Computed values

V3NbO10 (P1)
functional: GGA-PBEsol
remark: doubtful: it relaxed to a cell whose proportions differ from the given one's by over 8%
volume: 12.6 Å³/atom

Sn2In3RhSr3 (P-62m)
functional: SevenNet-l3i5 (machine-learned potential)
bulk modulus: 36 GPa

Y2Pd4ZnSi3 (P-4m2), Au substituting for Zn, 1 in 4
functional: HSE
remark: doubtful: it includes the strain energy of another functional's geometry
substitution energy: 0.84 eV

TiTaFeCo (F-43m), (110) surface, 8.4 Å film
functional: r2SCAN+rVV10
remark: doubtful
surface energy: 2.85 J/m2

HfAsP (P4/nmm), V substituting for Hf, 1 in 8
functional: GGA-PBEsol
substitution energy: 1.68 eV

Ti2WHfO8 (C222), neutral oxygen monovacancy (next to 1 Hf and 2 Ti), 36-atom cell, chemical potentials of the pure elements
functional: HSE
remark: doubtful: it includes the strain energy of another functional's geometry
formation energy: 5.83 eV

rutile IrO2, iridium-site cobalt, with 12.5% cobalt
functional: r²SCAN
lattice constant a: 4.466 Å
lattice constant c: 3.121 Å
mean distance from the doped site to its 6 nearest neighbours: 1.921 Å
change in volume per atom: -2.218 %

FeAgI4 (I-4), neutral iron monovacancy, 30-atom cell, chemical potentials of the pure elements
functional: GGA-PBEsol
remark: not the ground state
formation energy: 1.87 eV

AuLaO3 (100) surface (P2_1/m), t_film = 3.8 Å
functional: r²SCAN
theoretical smallest direct gap: 2.018 eV

ZnSe (010) surface (Pmmn), t_film = 12.3 Å
functional: SCAN+rVV10
ionization potential: 5.85 eV
experiment: ZnSe (F-43m): ionisation energy 6.76 eV

alpha-TeO2 (101) surface, t_film = 4.1 Å
functional: HISS
remark: doubtful: it includes the strain energy of another functional's geometry
surface energy: 0.22 J/m2

Ba2Cu3Se2O2 (I4/mmm), (100) surface, 6.0 Å film
functional: vdW-DF2
theoretical band gap: 0.00 eV

GaAlCl4 (P21/c), (001) surface, 14.1 Å film
functional: GGA-PBEsol
mean distance to the nearest neighbour: 2.281 Å
distance between the film's outermost nuclei: 13.10 Å
shortest distance between two atoms: 2.146 Å

TiCoPtAl (I-4m2)
functional: HSE
volume: 13.5 Å³/atom

HgMgS2 (010) surface (Pmc2_1), t_film = 7.0 Å
functional: TASK
ionization potential: 6.51 eV

AgBa2 (101) surface (I4/mmm), t_film = 11.7 Å
functional: r2SCAN+rVV10
density of states within about 0.2 eV of the Fermi level: 1.118 states/eV per atom